| formula | symmetry | case | method | remark | result |
|---|---|---|---|---|---|
| gas-phase dissociation c-C4H3F5 → C4H3F4 (SMILES F[C]1CC(F)C1(F)F) + F | - | parent molecule: 1,1,2,2,3-pentafluorocyclobutane | PBE0-D3(BJ)//ωB97X-D3(BJ) | not checked against measurements | bond dissociation energy at 0 K 4.90 eV |
| zircon (ZrSiO$_{4}$) | - | $\mathrm{Al_{Si}}$ defect | DD-RSH-CAM | - | distance from the Al atom to its nearest neighbour, O (charge +1) 1.66 Å; displacement of the Al atom from the lattice site (charge +1) 0.42 Å; distance from the Al atom to its nearest neighbour, O (charge 0) 1.70 Å; displacement of the Al atom from the lattice site (charge 0) 0.19 Å; distance from the Al atom to its nearest neighbour, O (charge -1) 1.73 Å; displacement of the Al atom from the lattice site (charge -1) 0.00 Å |
| AlMe2Cl adsorbed on bare CoSi2(111), ending in a Si-Co-Si trilayer | - | coverage 0.91 per nm², reacted: split into AlCH3Cl (on Co and Si) and CH3 (on Si), 1 Al-C bond opened | rev-vdW-DF2 | not checked against measurements; counts from the monomer, though the vapour can be largely dimers; other products may be lower | reactive adsorption energy from the gas (negative if exothermic) -1.99 eV |
| ruthenium at the asymmetric Σ9 (111)/(-1-15)[1-10] tilt boundary in face-centered cubic copper | - | Γ = 1/1.00 atoms/nm² | r2SCAN meta-GGA | only its sign was checked against measurements | Rice-Wang change in the work of separation per solute atom (negative if embrittling) (solute left where the cleavage finds it) 0.47 eV; change in the work of separation per area (solute left where the cleavage finds it) 0.08 J/m² |
| tetragonal Hf$_{2}$In$_{5}$ | P4/mbm | structure optimized with r2SCAN | r²SCAN + SOC + Boltzmann transport with a constant relaxation time | the same calculation in r2SCAN missed its lab check on Hall coefficients for a constant mean free path; so anisotropic that a polycrystal's value can lie far from the mean | ordinary weak-field Hall coefficient at 295 K (negative if electron-like) (field along a) 6.20 ×10⁻¹⁰ m³/C; ordinary weak-field Hall coefficient at 295 K (negative if electron-like) (field along c) 4.91 ×10⁻¹⁰ m³/C; ordinary weak-field Hall coefficient at 295 K (negative if electron-like) (averaged over directions) 5.77 ×10⁻¹⁰ m³/C |
| decomposition of surface-bound MoCl$_{4}$ to surface-bound MoCl$_{3}$ and Cl on Mo(110) already carrying 5.3 Cl adatoms per nm² | - | surface cell area 1.12 nm² | RPBE//rev-vdW-DF2 | the layer rearranges into a higher form than its reference, and a lower one may exist; it may split as it lands; further bonds break past the saddle | activation barrier from the adsorbed reactant 0.65 eV |
| t-HfO$_{2}$ (110) slab in vacuum (P42/nmc, 6 cation layers) | - | indexed with a = 3.6 Å, b = 3.6 Å, c = 5.2 Å, clean slab biaxially strained by -3% | r²SCAN+rVV10 | not checked against measurements; it may have no barrier to the lower form; only metastable | mean cation Bader charge in cation layer 1 (counted from the surface, mean of both faces) 2.58 e; mean cation Bader charge in cation layer 2 (counted from the surface, mean of both faces) 2.66 e; mean cation Bader charge in cation layer 3 (counted from the surface, mean of both faces) 2.66 e |
| hexagonal GaN | - | $\mathrm{F_{N}}$ defect, μ$_{tot}$(q = +2) = 0 μB, μ$_{tot}$(q = +1) = 1 μB | HISS | one charge is never the lowest (negative U) | mass-weighted displacement ΔQ between the charge states (+2/+1) 3.39 amu^½ Å; largest displacement of an atom between the charge states (+2/+1) 0.67 Å |
| phosphosilicate glass with one P to eight Si (modelled as Si32P4O74) | - | reaction P=O + H2O → P(OH)-OH of one molecule with one P=O bond, at one 1.46 Å bond picked as typical, with the attacked P bonded to 4 O, and the double bond's O to 1 P | r²SCAN on r²SCAN+rVV10 geometries | the same calculation in r2SCAN+rVV10 missed its lab check on reaction energies; the glass is a bond-switching model | reaction energy (from the free gas and the empty glass, negative if favourable) 0.51 eV |
| gas-phase dissociation GeMe3(OAc) → GeMe2(OAc) + CH3 | - | - | PBE0-D3(BJ)//ωB97X-D3(BJ) | not checked against measurements | bond dissociation energy at 0 K 3.39 eV |
| ZnEt2 adsorbed on bare β-Si3N4(0001) | - | coverage 0.67 per nm², reacted: split into ZnC2H5 (on N and Si) and C2H5 (on Si), 1 Zn-C bond opened | r²SCAN+rVV10 | not checked against measurements; the surface is metastable, as it has a lower form; other products may be lower | reactive adsorption energy from the gas (negative if exothermic) -4.42 eV |
| F dopant at the O site of amorphous In-Zn-O with cation ratio In:Zn = 1:3 | - | at an O site with original Zn–O bond lengths of 1.96, 1.96, 2.00 and 2.05 Å | HISS | a learned potential made the glass; not checked against measurements; one site in one model | reaction energy of filling the O vacancy (negative if favourable) (from ½F2, charge 0 when empty and +1 when filled, Fermi level at the conduction band minimum) -4.94 eV; reaction energy of filling the O vacancy (negative if favourable) (from ½F2, charge +2 when empty and +1 when filled, Fermi level at the conduction band minimum) -5.58 eV |
| low-cristobalite SiO$_{2}$(101) with 4.9 single silanol groups per square nanometre | - | reaction O-WF5* + H2O2 → O-WF4(OOH)* + HF (co-reactant's ligand exchange; following O-H* + WF6 → O-WF5* + HF; the grafted W is bonded to one O of the surface), 1.63 nm² surface cell | r²SCAN+rVV10 | - | lower bound on the transition state's imaginary frequency 100 cm-1 |
| CsCl-type RuSi | - | - | LAK | not checked against measurements | product ρλ of resistivity and mean free path (constant mean free path) 17.3 ×10⁻¹⁶ Ω m² |
| the gas-phase ion-pair formation e⁻ + TiHCl3 → TiCl3⁺ + H⁻ + e⁻ | - | - | CCSD(T)//ωB97X-D3(BJ) | not checked against measurements; some of this molecule's thresholds have a large triples correction | thermochemical threshold energy at 0 K 10.39 eV |
| hexagonal WC | P-6m2 | free-standing 0.43 nm thick (0001) film, conduction along [11-20] at 300 K, 3 layers of atoms, each face ending in tungsten | RPBE on rescaled r²SCAN geometries | not checked against measurements; very sensitive to the Fermi level | ballistic conductance per width 2.96 G₀/nm; ballistic conductance per cross-sectional area 0.535 ×10¹⁵ S/m²; ratio to the bulk's ballistic conductance per area 1.95; ratio to the bulk's conductivity (at the same constant relaxation time) 2.24 |
| 4% biaxially tensile-strained free-standing ML 2H-WSe$_{2}$ containing one N_Se defect | - | - | HSE06 hybrid DFT | a charge is only barely stable; such values missed their lab check | transition level above valence band (+1/0) 0.03 eV; transition level below conduction band (+1/0) 1.46 eV; transition level relative to the vacuum level (+1/0) -5.56 eV |
| gas-phase oxidative addition MoCp2 + SiH2Cl2 → Mo(SiH2Cl)Cp2Cl | - | - | ωB97X-D3(BJ) | - | activation entropy at 298 K and 1 bar (from separated reactants, triplet path) -184.4 J/(mol K); zero-point contribution to the activation enthalpy (from separated reactants, triplet path) 9.0 kJ/mol |
| Mg-substituted wurtzite AlN, 12.5% on cation sites, with 4.17% of N sites vacant to compensate | - | zero pressure, one Al$_{42}$Mg$_{6}$N$_{46}$ SQS | HSE06 hybrid DFT | - | static permittivity perpendicular to c (at fixed strain) 7.93; static permittivity along c (at fixed strain) 9.47 |
| monoclinic Sr$_{4}$Hf$_{3}$O$_{10}$ | P2$_{1}$/c | - | HSE06 on r²SCAN+rVV10 geometries | the Ruddlesden-Popper cell can't hold tilts that may lower it | calculated band gap 5.83 eV |
| rutile TiO$_{2}$ supercell (8 formula units) containing 1 interstitial H plus 1 Al substituting for Ti | - | lowest-energy arrangement considered, (101) film with in-plane lattice parameters fixed to those of SnO$_{2}$, SG P1, axes as in ideal rutile | DFT (PBEsol) | not checked against measurements; for one orientation of the dopants; undoped rutile TiO2 comes out much too soft; includes local shifts around the defects | mean polar displacement of Ti along a 0.004 Å; mean polar displacement of Ti along b 0.132 Å; mean polar displacement of Ti along c 0.052 Å |
| pseudomorphic Ni/Al(100) | - | 3 ML | r²SCAN+rVV10 | - | work function 4.56 eV; shortest distance from the first layer to substrate Al 2.42 Å; magnitude of the top layer's Hirshfeld spin moment per atom 0.89 μB; top layer's d-band centre relative to the Fermi level -1.62 eV |
| vacant O site near the boundary between non-crystalline HfO$_{2}$ and non-crystalline InGaZnO$_{4}$ | - | 6.7 Å into the amorphous InGaZnO4 from interface 2, total charge 0, reaction: the O vacancy + H2 → 2 H on its cations | HISS + transition-state theory with a kT/h prefactor | one path at one site in one model; may include a change elsewhere in the stack; the reactants have a lower arrangement; not checked against measurements | log10 of the zero-point-corrected forward rate per second (at 125 °C) 4.8; log10 of the zero-point-corrected forward rate per second (at 400 °C) 8.4 |
| non-defect In-O bond near the interface of a-InGaZn$_{4}$O$_{7}$ covered by a-HfO$_{2}$ | - | 0.7 Å into the amorphous InGaZn4O7 from interface 2, total charge 0, reaction: In-O + H2 → In-H + H-O | HSE06 hybrid DFT | one path at one site in one model; not checked against measurements | forward barrier 1.44 eV; reverse barrier 1.44 eV; reaction energy (final less initial state) 0.01 eV |